DFT results

Calculations on Cs2MnNiI6 (P-3m1) (-3.6% uniaxial strain along [1-100]) with DFT-PBE yield an average lateral strain of 0.967 %.

Calculations on hexagonal Mg₂Cu (No. 180) (-2% strain applied along the [1-100] axis) with DFT-r2SCAN yield an average lateral strain of 0.611 %.